First-principles data

When CaCuZn₃ (Cmcm) is calculated with DFT-r2SCAN, the incompressibility is 66 GPa.
We ran DFT-r2SCAN on Sc₆NiP₂ (P6̄2m) (remark: metallic, and in good metals electrons carry most of the heat) and found that its bulk/shear modulus ratio is 1.67, its longitudinal elastic wave velocity (vl) is 6.58 km s⁻¹, its S-wave velocity VS is 3.79 km s⁻¹, its average acoustic velocity is 4.21 km s⁻¹, its ΘD is 471 K and its lower limit of lattice thermal conductivity is 1.1 W m-1 K-1.